{"formula": "La3Co", "sg": "Pnma", "case": "(100) surface, 3.5 Å film", "xc": "HSE06", "density of states within about 0.2 eV of the Fermi level [states/eV per atom]": 1.340}
{"formula": "Nb3Pd2", "sg": "I4/mmm", "xc": "HSE06", "density of states within about 0.2 eV of the Fermi level [states/eV per atom]": 0.632}
{"formula": "CoPdNi4", "sg": "P3m1", "xc": "HSE06", "density of states within about 0.2 eV of the Fermi level [states/eV per atom]": 0.414, "spin polarisation near the Fermi level [%]": -44.48, "largest spin moment on one atom [μB]": 1.968}
{"formula": "Y8IrZn2", "sg": "C2/m", "case": "(110) surface, 9.6 Å film", "xc": "vdW-DF", "density of states within about 0.2 eV of the Fermi level [states/eV per atom]": 1.252}
{"formula": "Ti3TaSn2 (10-10)", "sg": "P-3m1", "case": "4.0 Å thick layer", "xc": "r²SCAN", "density of states within about 0.2 eV of the Fermi level [states/eV per atom]": 1.573}
{"formula": "SrLaTeSe", "sg": "R3m", "xc": "r2SCAN+rVV10", "density of states within about 0.2 eV of the Fermi level [states/eV per atom]": 0.462, "mean Fermi velocity [10⁵ m/s]": 5.042}
{"formula": "BaTiH4", "sg": "R-3m", "case": "(11-20) surface, 8.6 Å film", "xc": "LDA", "density of states within about 0.2 eV of the Fermi level [states/eV per atom]": 0.374}
{"formula": "ScAuGa (11-20)", "sg": "P6_3/mmc", "case": "8.8 Å thick layer", "xc": "mBEEF", "density of states within about 0.2 eV of the Fermi level [states/eV per atom]": 0.544}